Calculated properties

Task: estimate the revM06 result for ordered Ga0.5Al1.5NP in No. 6 (+1.5% uniaxial strain along [001]).
Answer: calculated band gap Eg 2.9 eV

Task: estimate the DD-PBE0 result for Na3In2GaO6 in P-31m (+2% uniaxial strain along [0001]).
Answer: calculated band gap Eg 4.7 eV

Task: estimate the B3PW91 result for ordered Mg0.4Zn0.6S in No. 160 (+3.38% shear strain between [1-100] and [11-20]).
Answer: calculated band gap Eg 3.8 eV

Task: estimate the HSE06 result for ordered Ba1.5Ca0.5Mg in No. 123.
Answer: calculated band gap Eg 0.0 eV

Q: What does HSE06 give for Ge2Si in No. 225 (remark: doubtful: it relaxed to a cell whose proportions differ from the given one's by over 8%)?
A: The calculated band gap Eg is 0.0 eV.

Q: What does HSE06 give for V3CoIr2 in No. 12?
A: The calculated band gap Eg is 0.0 eV.

Q: What does HSE06+D3(BJ) give for Ca2CdI5Br in No. 8?
A: The calculated band gap Eg is 3.5 eV.

Q: What does HSE06 give for Ca2AuCu3 in No. 8?
A: The calculated band gap Eg is 0.0 eV.